With LAK on r2SCAN geometries, we obtain for a Zn atom (bonded to 4 O; 3.02 Å from the defect) at an O vacancy (charge +2; the missing O was bonded to 1 In and 3 Zn; nearest metals Zn at 2.5 Å, In at 2.8 Å, Zn at 2.9 Å, Zn at 3.0 Å and Zn at 3.1 Å) in indium zinc oxide (amorphous, 1 In per 2 Zn) (remark: such values missed their lab check; a learned potential made the glass) a quadrupole coupling C_Q of ⁶⁷Zn of -23.8 MHz.
With HSE06 on r2SCAN geometries, we obtain for a Zn atom (bonded to 4 O; 3.47 Å from the defect) at an O vacancy holding two H (charge 0; as two H on metals; the missing O was bonded to 1 Ga and 3 Zn; nearest metals Ga at 1.6 Å, Zn at 2.1 Å, Zn at 2.2 Å, Zn at 3.0 Å and Zn at 3.5 Å) in amorphous Ga-Zn oxide (Ga:Zn = 1:5) (remark: such values missed their lab check; a learned potential made the glass; includes a lasting rearrangement of the glass; the sign means little, as η is near 1) a quadrupole coupling C_Q of ⁶⁷Zn of 9.6 MHz.
Calculations on a Zn atom (bonded to 4 O; 3.79 Å from the defect) at interstitial H (charge +1; as a hydroxyl; nearest metals Zn at 2.3 Å, Zn at 2.4 Å, Zn at 2.8 Å, Zn at 2.8 Å and Zn at 2.8 Å) in amorphous In-Zn oxide (In:Zn = 1:5) with HSE06 on r2SCAN geometries (remark: such values missed their lab check; a learned potential made the glass) yield a quadrupole coupling C_Q of ⁶⁷Zn of -19.7 MHz.
Calculations on a Zn atom (bonded to 4 O at 1.90 to 2.13 Å) in amorphous Ga-Zn oxide (Ga:Zn = 1:2) (defect-free, quenched sample 7) with r2SCAN (remark: such values missed their lab check; a learned potential made the glass) yield a quadrupole coupling C_Q of ⁶⁷Zn of 25.9 MHz and a field-gradient asymmetry η of 0.54.
Calculations on a Zn atom (bonded to 4 O; 3.42 Å from the defect) at an O vacancy holding two H (charge +2; as one H on metal and a hydroxyl; the missing O was bonded to 4 In; nearest metals In at 2.2 Å, In at 2.2 Å, In at 2.5 Å, Zn at 3.0 Å and In at 3.1 Å) in amorphous multicomponent oxide with In, Ga and Zn cations in a mole ratio of 2:1:3 with HSE06 on r2SCAN geometries (remark: such values missed their lab check; a learned potential made the glass; includes a lasting rearrangement of the glass) yield a quadrupole coupling C_Q of ⁶⁷Zn of 34.9 MHz.